CdZnTe2 [P3m1], (11-20) surface, 6.8 Å film / WC / IP 5.5 eV
InScN2 [Cm], (010) surface, 8.9 Å film / DFT (PBEsol) / IP 4.6 eV
ZnSiN2 [No. 156], (11-20) surface, 9.1 Å thin film / DFT (PBEsol) / IP 5.2 eV
Li2GaAlO4 [No. 12], (0 1 0) surface, 7.1 Å thin film / revPBE+D3(BJ) / IP 5.7 eV
LaYO3 [P3m1], (11-20) surface, 3.8 Å film / DFT (PBEsol) / IP 4.4 eV
Ga2AlSb3 [No. 119], (1 0 0) surface, 8.8 Å thin film / PBE+D4 / IP 4.7 eV
BiSbTe3, neutral V_Te center (next to 1 Bi and 2 Sb) in a sheet, 20-site supercell / HSE06@PBE (remark: doubtful) / IP 4.7 eV
CdTeMoO6 [No. 113], ultrathin sheet, 2 layers thick / DFT-LDA / IP 8.3 eV
GeSb2Se4, ultrathin sheet / vdW-DF-C09 (remark: doubtful) / IP 4.9 eV
Föppl-structure LiO, (11-20) surface, 7.9 Å thin film / DFT-LDA / IP 4.8 eV
LaSi2TaO8 [No. 119], (1 0 0) surface, 10.3 Å thin film / DFT (PBEsol) / IP 7.0 eV
Sn2Ge2TeSe7, sheet / DFT (r2SCAN) (remark: doubtful) / IP 5.9 eV
Mg2ZnO3 [No. 12], (0 1 0) surface, 4.5 Å thin film / PBE+D3(BJ) / IP 5.0 eV
Cs6O2ICl [No. 187], (11-20) surface, 12.2 Å thin film / DFT-LDA / IP 2.3 eV
GeTe, thin (11-20)-oriented layer, around 13 angstroms thick, outermost germanium swapped out for tin / RPBE / IP 4.0 eV
Cd2SSe [No. 31], (1 0 0) surface, 6.3 Å thin film / DFT-LDA / IP 6.1 eV
WMoTe4 [No. 8], ultrathin sheet, thickness 1 layer / hybrid DFT (HSE06) / IP 5.1 eV
α-quartz GeO2 [P3221], (0001) surface, 9.6 Å film / DFT (PBEsol) / IP 8.3 eV
Al2NP [No. 156], (11-20) surface, 5.2 Å thin film / DFT-LDA / IP 5.4 eV
pyrite-type SnO2, (0 0 1) surface, 5.1 Å thin film / PBE+D3 / IP 7.5 eV; vs measured: SnO2 (P42/mnm): ionisation energy = 7.9 eV
BN [No. 187], ultrathin sheet, 2 layers thick / hybrid DFT (HSE06) (remark: doubtful) / IP 6.7 eV
WMoS3Se [No. 8], ultrathin sheet, 2 layers thick / HSE06@PBE (remark: doubtful) / IP 5.8 eV
MgO, (0 0 1) surface, 8.3 Å thin film / PW91 / IP 5.3 eV; vs measured: MgO (Fm-3m): ionisation energy = 6.7 eV (MIES)
GeWTe3, sheet / revPBE / IP 4.2 eV